Q: What does r2SCAN meta-GGA give for CdCuGd in No. 189?
A: The volume is 21.1 Å3/atom.